We ran HSE06 on an iron(II) diphosphate(010) slab in #14 (t_film = 4.9 Å) and found that its calculated bandgap energy is 3.94 eV.